- tetragonal PdFe2Mn (space group P4/mmm): r²SCAN formation energy -0.17 eV/atom
- orthorhombic Nb4TiTe2S6 (space group Cmce): r²SCAN formation energy -1.21 eV/atom
- orthorhombic Mo13Si2 (space group Pnnm), no spin: r²SCAN formation energy -0.04 eV/atom
- TaOI2Br (space group C2/m): r2SCAN+rVV10 formation energy -1.39 eV/atom
- cubic Al8Mn5 (space group I-43m): r²SCAN formation energy -0.28 eV/atom; vs experimental value: Al8Mn5 (R3m): formation enthalpy -40.8 kcal/mol (298 K)
- trigonal Sn3Rh3Fe2Ti2Zr (space group P3m1): r²SCAN formation energy -0.58 eV/atom
- monoclinic WAlO5 (space group Pc): HSE06+D3 formation energy -2.25 eV/atom
- monoclinic AlHg3CuO5 (space group Pc): r2SCAN+rVV10 formation energy -1.20 eV/atom